Formula	Symmetry	Case	Method	Surface energy γ [J/m²]
perovskite gadolinium scandate(001) surface	-	-	r²SCAN	1.46
MgV6Cu7	C2/m	(001) surface	r²SCAN	1.39